compound & system & method & remark & hydrogen binding energy with respect to interstitial H 5.5 Å into amorphous InGa3Zn2O8 (positive = bound), Fermi level at the valence-band maximum of amorphous InGa3Zn2O8 [eV] \\
\hline
nitrogen substituting for oxygen together with added hydrogen near the amorphous Al2O3/amorphous InGa3Zn2O8 interface & 0.2 Å deep in a-InGa3Zn2O8, measured from interface 1 & DFT (r2SCAN) & one site in one model; a nearby site is lower; a lower state of another sort isn't counted; includes a wider rearrangement of the stack; an unsure charge correction; the passivant doesn't stay bonded at the defect; its depth differs with its charge; not checked against measurements & 0.03 \\